formula & space group & case & method & atomic volume [Å³/atom] \\
\hline
BeS & P4₂/mnm & - & r²SCAN & 15.1 \\
Ba₄LuO₁₀Y₃ & Cm & -1% isotropic strain within the (010) plane & r²SCAN & 18.2 \\
CuPt-ordered Ga2PAs & R3m & - & r²SCAN & 21.5 \\
Pb₅S₂Se₃ & I4/mmm & - & PET-OMAD-S (machine-learned potential) & 27.4 \\